Calculated properties

We ran r²SCAN on O at the Σ19 (116)[1-10] STGB in bcc W (most stable interstitial site, one solute atom per 0.62 nm²) (remark: this method missed its lab check) and found that its segregation energy from an interstitial site in bulk W (negative if bound) is -3.62 eV.